Formula, Space group, Case, Functional, Result
Ge2Hf3Ni3Si, No. 189, biaxially strained by +1.2% in the (10-10) plane, vdW-DF-cx, "near-Fermi-level density of states (DOS, window half-width ≈ 0.2 eV) 0.514 states/eV per atom"
Al2InSb3, No. 44, -, PBE0@PBE, calculated smallest direct gap 2.008 eV